Computed values

compound & symmetry & case & functional & remark & result \\
\hline
gas-phase dissociative ionization e⁻ + GaH2(NMe2) → GaH2 + NMe2⁺ + 2 e⁻ & - & - & CCSD(T)//ωB97X-D3(BJ) & not checked against measurements; a ground state's spin is unsure; the ion is taken intact, though it has a lower isomer & thermochemical threshold energy at 0 K 12.51 eV \\
aqueous conversion of [FeF3(H2O)2]⁻ (trigonal bipyramidal, quintet) to [FeF3(H2O)]⁻ (tetrahedral, quintet) & - & balanced by liquid water & ωB97M-V/SMD//B3LYP-D4 with no outer waters & not checked against measurements & standard Gibbs energy change at 25 °C -5.4 kJ/mol \\
w-AlN:Sc with Sc at 33.3% of cation sites & - & (0001) film at +1% biaxial strain, one quasi-random Al32Sc16N48 cell & DFT (PBEsol) & not checked against measurements & static permittivity perpendicular to c (at fixed strain) 10.10; static permittivity along c (at fixed strain) 15.02 \\
w-Al0.67Sc0.33N:B with B at 16.7% of cation sites & - & (0001) film at 0% biaxial strain, one quasi-random Al24Sc16B8N48 cell & DFT (r2SCAN) & the same calculation in r2SCAN+rVV10 missed its lab check & optical permittivity perpendicular to c 5.28; optical permittivity along c 5.37 \\
α-cristobalite SiO2(101) with 4.9 single silanols per nm² & - & reaction O-SiMe2(NMe2)* + O3 → O-SiMe2(NMeCH2-OOOH)* (oxidant's insertion; following O-H* + SiMe2(NMe2)2 → O-SiMe2(NMe2)* + HNMe2; the grafted Si is bonded to one O of the surface), 1.63 nm² cell & transition-state theory on r²SCAN+rVV10 & not checked against measurements; a lower path may exist; one determinant describes ozone poorly; the surface has already gained unpaired spins & log10 of the rate constant of crossing the barrier in s⁻¹ (from the adsorbed state, 100 °C) 11.5; log10 of the rate constant of crossing the barrier in s⁻¹ (from the adsorbed state, 200 °C) 11.6; log10 of the rate constant of crossing the barrier in s⁻¹ (from the adsorbed state, 300 °C) 11.7; log10 of the rate constant of crossing the barrier in s⁻¹ (from the adsorbed state, 400 °C) 11.8 \\
bare TiN(100) & - & MoOCl4 adsorbed on a full inhibitor layer of aniline (bound by aniline → C6H6N* + ½ H2; 4.5 per nm²), 1.78 nm² cell & transition-state theory on rev-vdW-DF2//r²SCAN+rVV10 & not checked against measurements; its electronic state is in doubt; the adsorbed precursor is ionized, so this holds only at about one per cell; with estimated vibrations & Arrhenius activation energy of molecular desorption (400 °C) 0.98 eV; log10 of the rate constant of molecular desorption in s⁻¹ (250 °C) 7.1; log10 of the rate constant of molecular desorption in s⁻¹ (400 °C) 9.2; log10 of the rate constant of molecular desorption in s⁻¹ (550 °C) 10.6 \\
gas-phase reaction TaCl(NH2)4 → TaCl(NH2)3 + NH2 & - & - & CCSD(T)//PBE0-D3(BJ) & not checked against measurements & bond dissociation enthalpy at 298 K 366.5 kJ/mol \\
[Cu(C6H4NO2)(H2O)4]+ (solvent: water) & - & octahedral, doublet, ligand bound by 1 carboxyl O and 1 ring N; ligand, in any protonation state: picolinate & B3LYP-D4/C-PCM with no outer waters & - & O-H bond length of the most positive H 0.972 Å; zero-point energy 498.3 kJ/mol; coordination number of Cu 6 \\
a-InGaZnO4 (low density, 5.24 g/cc) & - & O atom (bonded to 3 In and 1 Zn; 3.89 Å from the defect) at interstitial H (charge -1; as H on metal; nearest metals In at 1.7 Å, Ga at 3.1 Å, Ga at 3.5 Å, Zn at 3.7 Å and Ga at 3.7 Å) & HSE06 on r²SCAN geometries & such values missed their lab check; a learned potential made the glass; usually not the lowest form at this charge; the sign means little, as η is near 1 & quadrupole coupling C_Q of ¹⁷O -1.05 MHz \\
RuSi (ruthenium monosilicide) & Pm-3m & silicon on the ruthenium site & RPBE + dilute-defect thermodynamics with r²SCAN vibrations & not checked against measurements & log10 of the equilibrium concentration per lattice site at 400 °C (stoichiometric crystal) -17.7; log10 of the equilibrium concentration per lattice site at 400 °C (0.2 at.% excess Ru) -21.5; log10 of the equilibrium concentration per lattice site at 400 °C (0.2 at.% excess Si) -13.9 \\
an adatom of Hf on free-standing monolayer 1T-PtSe2 & - & - & dielectric-dependent range-separated hybrid r²SCAN & - & most stable charge with Fermi level in mid gap 0.00 e; highest stable charge 1 e; lowest stable charge -1 e \\
reaction Ru(EtCp)* + H* → Ru* + EtCpH* on Al-terminated RuAl(100) & - & EtCpH: 1-ethylcyclopentadiene & optB88-vdW//rev-vdW-DF2 & this method puts whole depositions too far uphill & reaction energy (each species adsorbed separately) 1.49 eV \\
t-HfO2:Dy (P42/nmc) with 6.25% Dy on the cation sublattice and 1.56% charge-compensating V_O on the O sublattice & - & stress-free, one quasi-random Hf30Dy2O63 cell & hybrid DFT (HSE06) & not checked against measurements; the tetragonal cell is distorted, and is tetragonal only on average; 4f levels left out & calculated band gap (counting any defect levels) 6.07 eV \\
orthorhombic Hf0.5Zr0.5O2(100) on amorphous Al2O3 & - & interstitial H (charge -1; 2.3 Å into the amorphous Al2O3 from the interface; nearest its centre are H at 0.0 Å, Al at 1.7 Å and Al at 1.7 Å) in a stack & PBEsol on HSE06 geometries & atoms' shifts narrowly missed their lab check; one small model of the interface; the alloy is an ordered stand-in; includes a wider rearrangement of the stack; atoms move off their sites & initial-state Al 2p binding-energy shift caused by the defect (one atom 3.1 Å from the defect's centre) -0.17 eV; initial-state Al 2p binding-energy shift caused by the defect (one atom 3.3 Å from the defect's centre, the lower in value of 2 sorts there) -0.43 eV; initial-state Al 2p binding-energy shift caused by the defect (one atom 3.3 Å from the defect's centre, the higher in value of 2 sorts there) -0.11 eV; initial-state O 1s binding-energy shift caused by the defect (one atom 3.4 Å from the defect's centre) -0.15 eV \\
Sn–Hg pair (neutral atoms, isolated) & - & lowest electronic state found, head-on collision, by centre-of-mass energy & scalar-relativistic r²SCAN & not checked against measurements & distance of closest approach (at 1 eV) 2.198 Å; distance of closest approach (at 3 eV) 2.041 Å; distance of closest approach (at 10 eV) 1.806 Å; distance of closest approach (at 30 eV) 1.562 Å; distance of closest approach (at 100 eV) 1.284 Å; distance of closest approach (at 300 eV) 1.026 Å \\
gallium zinc oxide (amorphous, 1 Ga per 2 Zn) & - & Ga atom (bonded to 4 O; 3.62 Å from the defect) at an O vacancy (charge +2; the missing O was bonded to 2 Ga and 2 Zn; nearest metals Ga at 2.1 Å, Zn at 2.4 Å, Zn at 2.8 Å, Ga at 3.0 Å and Zn at 3.4 Å) & LAK on r²SCAN geometries & such values missed their lab check; a learned potential made the glass; includes a lasting rearrangement of the glass & quadrupole coupling C_Q of ⁷¹Ga 22.5 MHz \\
gas-phase ion-pair formation e⁻ + SiMe3F → SiMe3⁺ + F⁻ + e⁻ & - & - & PBE0-D3(BJ)//ωB97X-D3(BJ) & not checked against measurements & thermochemical threshold energy at 0 K 9.62 eV \\
AlN (aluminium nitride) & - & nitrogen on the aluminum site, charge -1, spin 1/2, about Cs symmetry, nucleus: N with 2 N at 1.45 Å, part of the defect and with the most spin & r²SCAN on HSE06 geometries & - & quadrupole coupling eQVzz/h of ¹⁴N 4.63 MHz; net spin on the atom (in its Voronoi cell) 0.623 electrons \\
layered hexagonal (held flat) AlN with Lu on 8.33% of the cation sites & - & clamped to the wurtzite phase's (0001) plane at +3% biaxial strain, one quasi-random Al44Lu4N48 cell & r²SCAN+rVV10 & not checked against measurements & lattice constant a 3.251 Å; lattice constant c 4.326 Å \\
WSi2 (tungsten silicide) & I4/mmm & interstitial cobalt (Co_i) diffusion & PBEsol on r²SCAN geometries & not checked against measurements & migration barrier (along [001]) 3.89 eV; upper bound on the migration barrier (in all three dimensions) 3.89 eV \\
gaseous FeI2(CO)3 & - & name: tricarbonyldiiodoiron & ωB97M-V//ωB97X-D3(BJ) & a ground state's spin is unsure & Fe 3d share of the orbital emptied by vertical ionization 70 %; I 5p share of the orbital emptied by vertical ionization 27 %; root-mean-square radius of the orbital emptied by vertical ionization 1.7 Å \\
slab model of the tetragonal HfO2 (101) surface (P42/nmc, free-standing, 5 cation layers) & - & indexed on a 3.6 × 3.6 × 5.2 Å cell, with 3 NH3 taken up on each face per 45 Å² cell & PBEsol on r²SCAN+rVV10 geometries & not checked against measurements & energy of the crystal that it was cut from relative to the bulk monoclinic (P21/c) phase 134.8 meV per cation \\
gaseous TeH(NCO) & - & - & PBE0-D3(BJ) & - & Te-H distance (centre to ligand) 1.657 Å; Te-N distance (centre to ligand) 2.007 Å; intrinsic atomic orbital charge on the central Te 0.43 e; Bader charge on the central Te 0.79 e \\
AlSb & F-43m & interstitial Mo & DD-RSH-CAM & a lower state may be missing; this method missed its lab check on levels & zero phonon line (electron capture at charge +1) 1.20 eV; relaxation energy (electron capture at charge +1) 0.14 eV; mean phonon energy (electron capture at charge +1) 31 meV; lower bound on the Huang Rhys factor (electron capture at charge +1) 4.5; classical barrier to nonradiative capture (electron capture at charge +1) 2.07 eV; emission peak if radiative (electron capture at charge +1) 1.06 eV \\